DFT results

OH-terminated α-cristobalite SiO2(101) with 4.9 single Si-OH groups per nm², band of the symmetric Si-H stretch of SiH2 bonded to I and O (one mode per cell) at the reacting site before the step O-SiH2I* + H2O → O-SiH2(OH)* + HI (earlier: SiH2I2 binds at O-H and loses I as HI), computational cell 1.6 nm² in area by rev-vdW-DF2 (remark: not checked against measurements) -> IR band intensity per simulation cell (electric field along the surface normal) 5.5 km/mol
clean Si(001)-2×1, band of the bend of SiH bonded to three Si (2 modes per cell) at the reacting site after the step SiH2Cl2(g) → SiHCl2* + H* (at the two atoms of one dimer (bare Si and bare Si)), 2.4 nm² cell by DFT-PBEsol (remark: not checked against measurements; the product may have lower forms) -> IR band intensity per simulation cell (electric field along the surface normal) 0.9 km/mol
β-Si3N4(0001) with 6.0 NH2 and 6.0 NH per nm², band of the symmetric Si-C stretch of CH3 bonded to Si (mixed with the rock of CH3 bonded to Si; 2 modes per cell) at the reacting site after the step N-H* + SiMe3(NMe2) → N-SiMe2(NMe2)* + CH4, 1.5 nm² cell by DFT-PBEsol (remark: not checked against measurements; the product may have lower forms) -> IR band intensity per simulation cell (electric field along the surface normal) 2.5 km/mol
hydroxylated monoclinic HfO2(-111) slab carrying 2.3 bridging and 2.3 terminal OH groups per square nanometer, band of the Zn-C stretch of CH2 bonded to C and Zn (one mode per cell) at the reacting site after the step O-H* + ZnEt2 → O-ZnEt* + C2H6, computational cell 1.3 nm² in area by rev-vdW-DF2 (remark: not checked against measurements; the product may have lower forms) -> IR band intensity per simulation cell (electric field along the surface normal) 2.1 km/mol